1. a-SiO₂ (4.1 OH/nm²), band of the N-C stretch of CH2 bonded to C and N (mixed with the N-C stretch of CH3 bonded to N; the highest in wavenumber of 3 such; one mode per cell) at the reacting site before the step O-H* + O-Hf(NEtMe)3* → (O)2Hf(NEtMe)2* + HNEtMe (earlier: Hf(NEtMe)4 binds at O-H and loses NEtMe as HNEtMe), supercell cross-section 1.5 nm²: DFT (PBEsol) (remark: one small patch, and a learned potential made the glass) mean length of the stretching bonds 1.455 Å